DFT results

* ZrGe (Fm-3m): r²SCAN bulk modulus 116 GPa